Formula	Symmetry	System	Functional	Remark	Result
ZrNAt	Pmmn	-	PET-MAD-S 1.6+D3(BJ) (machine-learned potential)	without LO-TO splitting	top zone-centre optical mode 643 cm^-1
NiSrO₂	Cmcm	lattice parameters set to SrZnO₂ values	r²SCAN	-	mean density of states in a window of roughly ±0.2 eV centred on EF 0.355 states/eV per atom; degree of spin polarisation around EF -99.58 %; maximum local spin moment 1.530 μB
Zr₄HgC₂Bi	P6̄m2	-	MACE-MPA-0 (machine-learned potential)	-	elastic modulus C44 55.77 GPa; ν (Hill average) 0.296; longitudinal sound speed in the polycrystalline material 4.739 km s⁻¹; shear sound speed (polycrystalline) 2.553 km s⁻¹; Debye temperature from elastic wave velocities 321.4 K
GaSeBr7	Pc	+1% uniaxial strain along [100]	GW (G0W0@PBEsol)	-	calculated band gap 3.72 eV
beta-indium monoselenide	-	initial space group P63/mmc	vdW-DF3-opt2	-	shear modulus (VRH average) 13.79 GPa; E_VRH 35.17 GPa; elastic modulus C11 61.84 GPa; elastic modulus C12 20.37 GPa; elastic modulus C13 11.68 GPa
BaSrAg2AsSb	Imm2	-	LDA	doubtful: it includes the strain energy of another functional's geometry	formation energy from the elements -0.81 eV/atom
MoCrO₆	P4/mmm	-	r²SCAN+rVV10	-	mean density of states in a window of roughly ±0.2 eV centred on EF 0.455 states/eV per atom
MnTaGe	P6̄2m	-	PBEsol	-	V/N 14.0 Å3/atom
C₁₆H₂₄Br₄CuN₂	C2	lattice parameters set to C₁₆H₂₄Cl₄CuN₂ values	N12	doubtful	hole conductivity effective mass (directional harmonic mean) 5.091 m0
Sr3MnO	Pm-3m	-	PET-OMat-S (machine-learned potential)	without LO-TO splitting	top zone-centre optical mode 181 cm^-1
CoGeF₄	C2/c	-	PET-OMat-S (machine-learned potential)	without LO-TO splitting	top zone-centre optical mode 412 cm^-1
Al₂Pt₃Cu₃Ni₂	Pm	-	TM	-	calculated band gap 0.00 eV